{"formula": "K6NI3", "sg": "Fm-3m", "xc": "PBEsol", "calculated bandgap [eV]": 0.00}
{"formula": "NaCaSb", "sg": "P4/nmm", "xc": "LDA (VWN)", "calculated E_g (direct) [eV]": 1.267}
{"formula": "VWSi4", "sg": "Cmmm", "case": "+1% strain along the [100] axis, no transverse cell relaxation", "xc": "r2SCAN", "density of states within about 0.2 eV of the Fermi energy [states/eV per atom]": 0.308, "strain energy [meV per atom]": 1.810, "uniaxial tensile stress (negative in compression) [GPa]": 4.463}
{"formula": "potassium hexafluoromolybdate(III) (K3MoF6)", "sg": "Fm-3m", "case": "pressurized to 15 GPa", "xc": "HSE06@PBE", "calculated bandgap [eV]": 3.37}